DFT results

1. bare tetragonal W2N(001), of the β-Mo2N type, MoO2Cl2 adsorbed, simulation cell cross-section 1.46 nm²: r²SCAN+rVV10 (remark: not checked against measurements; the slab has a lower form) energy change on adsorption of the intact molecule (negative if bound) -6.95 eV
2. clean (110) facet of W, tetrakis(dimethylamido)hafnium adsorbed on a full inhibitor layer of (dimethylamino)trimethylsilane (bound by SiMe3(NMe2) → SiC5H14N* + ½ H2; 2.0 per nm²), less one molecule per cell,, simulation cell cross-section 1.48 nm²: r²SCAN+rVV10 (remark: not checked against measurements) energy change on adsorption of the intact molecule (negative if bound) -2.35 eV
3. amorphous SiO₂ surface bearing 4.1 OH groups per nm², H2O adsorbed on a full inhibitor layer of HCOOH (bound by HCOOH + OH* → CHO2* + H2O; 4.1 per nm²), simulation cell cross-section 1.45 nm²: rev-vdW-DF2//r²SCAN+rVV10 (remark: r2SCAN+rVV10 missed its lab check on layers' densities and losses; one patch of a glass that a learned potential made; the reference surface relaxed to a lower form; the slab has a lower form) energy change on adsorption of the intact molecule (negative if bound) -0.51 eV
4. a-Si₃N₄ with 4.3 NH₂/nm² and 4.3 NH/nm², bis(ethylcyclopentadienyl)ruthenium adsorbed on a full inhibitor layer of acetylacetone (enol) (bound by Hacac + NH2* → C5H7O2* + NH3; 3.4 per nm²), simulation cell cross-section 1.16 nm²: optB88-vdW//r²SCAN+rVV10 (remark: not checked against measurements; one patch of a glass that a learned potential made; the slab has a lower form) energy change on adsorption of the intact molecule (negative if bound) -0.95 eV
5. clean (0001) facet of Ru, tetrakis(ethylmethylamido)hafnium adsorbed on a full inhibitor layer of bis(dimethylamino)dimethylsilane (bound by SiMe2(NMe2)2 → SiC6H17N2* + ½ H2; 1.9 per nm²), simulation cell cross-section 1.57 nm²: r²SCAN+rVV10 (remark: not checked against measurements) energy change on adsorption of the intact molecule (negative if bound) -0.83 eV
6. bare Mo(110), bis(acetylacetonato)dioxomolybdenum adsorbed on a full inhibitor layer of butanethiol (bound by BuSH → C4H9S* + ½ H2; 5.9 per nm²), less one molecule per cell,, 1.54 nm² cell: r²SCAN+rVV10 (remark: not checked against measurements) energy change on adsorption of the intact molecule (negative if bound) -0.86 eV
7. hydroxylated monoclinic ZrO₂ (1̄11) surface with a bridging OH density of 4.5 nm⁻², bis(ethylcyclopentadienyl)ruthenium adsorbed on a full inhibitor layer of aniline (bound by aniline + OH* → C6H6N* + H2O; 2.3 per nm²), less one molecule per cell,, simulation cell cross-section 1.33 nm²: HSE06-D3(BJ)//r²SCAN+rVV10 (remark: not checked against measurements) energy change on adsorption of the intact molecule (negative if bound) -1.45 eV
8. bare TiN(100), (dimethylamino)trimethylsilane adsorbed, 1.16 nm² cell: rev-vdW-DF2//r²SCAN+rVV10 (remark: not checked against measurements) energy change on adsorption of the intact molecule (negative if bound) -0.98 eV